Crystal	System	Method	Remark	Result
AlN(0001) with 0.75 F per top-layer Al atom	Al atom (bonded to 3 Cl, and to 2 F of the surface) of intact adsorbed AlCl3, coverage 1.00 per nm²	r²SCAN+rVV10	the slab has an unscreened polarization field; partly dissociated, with a bond stretched by over 18%; at best metastable, as a reacted form is lower; a bond of the surface opens	shortest bond length Al-Cl 2.05 Å; longest bond length Al-Cl 2.56 Å; shortest bond length Al-F (to the surface) 1.76 Å; longest bond length Al-F (to the surface) 1.77 Å; height above the adsorbate-free surface's top heavy atom 0.9 Å
dimerized Si(100) (2×1) with a monolayer of F, one on each dimer atom	Al atom (bonded to 3 Cl, and to F of the surface) of intact adsorbed AlCl3, coverage 0.85 per nm²	r²SCAN+rVV10	at best metastable, as a reacted form is lower	shortest bond length Al-Cl 2.07 Å; longest bond length Al-Cl 2.12 Å; bond length Al-F (to the surface) 1.87 Å; height above the adsorbate-free surface's top heavy atom 1.0 Å